Simulation summary

Sr2RhCdN [P4/mmm] by HSE → density of states within about 0.2 eV of the Fermi level 0.245 states/eV per atom
MgY2 [I4/mmm, tetragonal] by mTASK → density of states within about 0.2 eV of the Fermi level 0.808 states/eV per atom, mean Fermi velocity 3.052 10⁵ m/s
Y5NiTe4 [I4/m, tetragonal], at the lattice parameters of Y5NiSe4 by DFT-LDA → density of states within about 0.2 eV of the Fermi level 0.601 states/eV per atom
FeCoPtNi [Pmmm, orthorhombic] by MS2 → density of states within about 0.2 eV of the Fermi level 0.376 states/eV per atom, mean Fermi velocity 5.497 10⁵ m/s, spin polarisation near the Fermi level -8.55 %, largest spin moment on one atom 3.021 μB
AlAsS2 [P2/c, monoclinic], 3 GPa by HSE → density of states within about 0.2 eV of the Fermi level 0.114 states/eV per atom
NiV2Se6 [C2/m, monoclinic], at the lattice parameters of NiNb2Se6 by HSE → density of states within about 0.2 eV of the Fermi level 0.156 states/eV per atom
Cu3AsS2Se2 [Fmm2, orthorhombic], (100) plane strained biaxially by +1.6% by r²SCAN → density of states within about 0.2 eV of the Fermi level 0.203 states/eV per atom, energy relative to the unstrained cell 4.096 meV/atom, mean in-plane stress, positive in tension 2.145 GPa
CuAl2-type AgIn2, +0.75% [001] uniaxial strain by HSE → density of states within about 0.2 eV of the Fermi level 0.336 states/eV per atom